Simulation summary

- MoRh6Al (space group P4/mmm): PET-OMAD-S (machine-learned potential) volume per atom 13.6 Å³/atom
- monoclinic PdPbS4 (space group C2/m, No. 12): rVV10 volume per atom 21.9 Å³/atom
- tetragonal HfAu5Al4 (space group P4/mmm, No. 123): r²SCAN volume per atom 16.7 Å³/atom
- monoclinic SnWMoS6 (space group Cm, No. 8), under uniaxial strain of +2% in the [010] direction: SCAN+rVV10 volume per atom 20.0 Å³/atom